Simulation summary

Crystal & Symmetry & Case & Method & Remark & Result \\
\hline
Al3Sc & Pm-3m & interstitial Sc & GGA-PBEsol & the same calculation in r2SCAN missed its lab check on diffusion in compounds; its lowest form is Sc on Al's site plus Al interstitial & diffusion barrier 0.75 eV; diffusion activation energy Q, E_f + Em, stoichiometric composition at 300 °C 5.06 eV; Esp − E_unrec, saddle point minus unreconstructed defect 0.61 eV \\
monoclinic gallium(III) oxide & - & migration of the Pt interstitial, path: the lowest for long-range travel along one line, charge 0 & GGA-PBEsol & not checked against measurements & diffusion barrier 0.87 eV; volume of migration, defined as +∂Em/∂p 2.2 Å³; strain derivative of the migration barrier for biaxial strain in the (001) plane (tensile positive) -26 meV/%; change in migration barrier per unit tensile strain, uniaxial stress along [100] -7 meV/% \\